Computed values

Bi15SbO8F32 (P1)
functional: r2SCAN+rVV10
magnetic moment: 0.00 μB/atom

Cs2Mg2S3 (C2/m)
functional: r2SCAN+rVV10
magnetic moment: 0.00 μB/atom

Ni3IrO8 (P2/m)
functional: DFT-r2SCAN
magnetic moment: 0.18 μB/atom

alpha-SnS (Pnma)
functional: rev-vdW-DF2
magnetic moment: 0.00 μB/atom

ordered Mg0.8Cd0.2Te (P63/mmc, hexagonal)
functional: HSE06+D3
magnetic moment: 0.00 μB/atom

Co3Rh12Ga (Im-3m)
functional: DFT-r2SCAN
magnetic moment: 0.69 μB/atom

CdCO2I2 (P21/c, monoclinic)
functional: r2SCAN+rVV10
magnetic moment: 0.00 μB/atom

YAsTe (P4/nmm, tetragonal)
functional: DFT-r2SCAN
magnetic moment: 0.00 μB/atom

manganese nickel gallium antimonide (MnNi12Ga2Sb) (I4/mmm, tetragonal)
functional: DFT-r2SCAN
magnetic moment: 0.50 μB/atom

strontium bismuth oxide (SrBi2O4) (R-3m, rhombohedral)
functional: r2SCAN+U
magnetic moment: 0.00 μB/atom

potassium copper aluminum fluoride (K2CuAlF6) (I4/mmm, tetragonal)
functional: r2SCAN+rVV10
magnetic moment: 0.00 μB/atom

1T-TiSe2 (P-3m1, trigonal)
functional: r2SCAN+D4
magnetic moment: 0.00 μB/atom